Computed values

According to r2SCAN+rVV10, the reaction [C4H7O2]* + Ru(tmm)(CO)3 → [C4H7O2]Ru(tmm)(CO)2* + CO (Ru(tmm)(CO)3 = tricarbonyl(trimethylenemethane)ruthenium) at a full inhibitor layer of butanoic acid (bound by nPrCOOH + NH2* → C4H7O2* + NH3; 4.3 per nm²) on a-Si3N4 with 4.3 NH2/nm² and 4.3 NH/nm² (simulation cell cross-section 1.16 nm²) (remark: one patch of a glass that a learned potential made; the slab has a lower form) has a length of the reacting Ru–O bond in the transition-state structure of 2.71 angstrom and a length of the reacting Ru–C bond in the transition-state structure of 2.94 angstrom.
At the RPBE//rev-vdW-DF2 level, the (10-10) surface of Ti5Si3 in P63/mcm (outer planes as cut: Ti2Si2/Ti2/Ti2/Si2 at depths of 0.0/1.6/2.2/2.5 Å) (remark: not checked against measurements) shows a vacuum work function of 3.78 eV. Experimentally, Ti5Si3 (P63/mcm) has a work function of 3.71 eV.
At the rev-vdW-DF2//r2SCAN+rVV10 level, Mo(C6H6)2 adsorbed on a full inhibitor layer of aniline (bound by aniline → C6H6N* + ½ H2; 2.0 per nm²), less one molecule per cell, on clean W(110) (simulation cell cross-section 1.48 nm²) (remark: not checked against measurements; a structure isn't fully relaxed) shows a non-dissociative adsorption energy (negative if bound) of -3.48 eV.
According to LAK on r2SCAN geometries, an O atom (bonded to 4 In; 2.99 Å from the defect) at interstitial H (charge +1; as a hydroxyl; nearest metals In at 2.5 Å, In at 2.6 Å, In at 2.7 Å, In at 2.9 Å and In at 3.0 Å) in amorphous InZnO_x (In/Zn = 5/1) (remark: such values missed their lab check; a learned potential made the glass) has a ¹⁷O quadrupole coupling constant (C_Q) of 2.18 MHz.
At the PBE0-D3(BJ)//ωB97X-D3(BJ) level, the gas-phase ion-pair formation e⁻ + NEtMe2 → NMe2⁻ + C2H5⁺ + e⁻ (parent molecule: ethyldimethylamine) (remark: not checked against measurements) shows a thermodynamic threshold (T = 0 K) of 10.87 eV.
According to PBE0-D3(BJ)/SMD//B3LYP-D4, the aqueous cleavage of the Si-H bond of Si(OSiH3)(SiH3)2-H (a cluster model of silicon's native oxide) by water (model with 3 extra explicit waters, reacting associatively in pure water) (remark: this method missed its lab check) has a ΔG‡ at 25 °C (maximum rise in G from the reactants or any prior minimum) of 88.5 kJ/mol and a log10 of the Eyring rate constant per bond (s⁻¹) in pure water at 25 °C of -2.7.
According to r2SCAN-D4//ωB97X-D3(BJ), the gas-phase dissociative ionization e⁻ + Nb(NEt2)3 → Nb(NEt2)2⁺ (rearranged) + NEt2 + 2 e⁻ (remark: not checked against measurements) has a thermodynamic threshold (T = 0 K) of 8.42 eV.
At the DD-r2SCAN level, a nearest-neighbor V_{C}–V_{C} pair in cubic diamond (C) (ground-state configuration in each charge state) (remark: the spin is unsure) shows an acceptor ionization energy (0/-) of 2.47 eV, a dε(0/-1)/dP, referenced to the VBM of -2 meV/GPa and a d[E_C − ε(0/-1)]/dP of 7 meV/GPa.
At the HSE06 on r2SCAN geometries level, Sc-doped β-Ga2O3 (C2/m, 4.17% of Ga sites substituted, 1.6×10²¹ cm⁻³) (charge-neutral periodic doping, site bonded to 6 oxygen atoms, cell fixed to the undoped r2SCAN lattice, dopant site symmetry m, no spin-orbit interaction) (remark: not checked against measurements) shows an electron–dopant scattering potential (rms matrix element × cell volume) for states 0.67 Å⁻¹ apart and 1.21 eV from the band edge of 46 eV Å³.
According to optB88-vdW//rev-vdW-DF2, the reaction Al(CH3)3* → Al(CH3)2* + CH3* on Al/Ni-terminated NiAl(110) precovered with 3.7 (Cp) per nm² (cell cross-section 1.64 nm^2) (remark: the same calculation in rev-vdW-DF2 missed its lab check on clean surfaces' barriers; the barrier may be too high, as the path starts above the reactants' lowest state; the saddle has no imaginary mode on a rigid slab; the saddle is mainly another motion than the bond's breaking) has a transition-state energy referenced to the vapour-phase reactant of 0.37 eV.
According to HSE06 on r2SCAN+rVV10 geometries, Be-substituted ZnO in the layered hexagonal phase, kept flat, with Be at 25% cation-site occupancy (zero pressure, one Zn36Be12O48 SQS) (remark: not checked against measurements) has a valence band top measured from that of the wurtzite phase, using anion alignment of 0.04 eV and a CBM relative to wurtzite CBM (aligned at the anions) of -0.02 eV.
According to RPBE on rescaled rev-vdW-DF2 geometries, one C-for-Al substitution 2.3 Å deep in θ-CuAl2(001) with Al termination (C displaced from the lattice site after relaxation) (remark: the same calculation in rev-vdW-DF2 missed its lab check on pure metals; a whole plane shifted sideways, so it may depend on the slab's size; metastable, as a structure with a displaced host atom lies lower) has a substitution energy E_subst with CH4 gas minus 2 H2 as the C source and solid Al as the Al sink of 3.83 eV and an impurity segregation energy, E(this site) − E(same site type 4.7 Å deep) of -0.08 eV.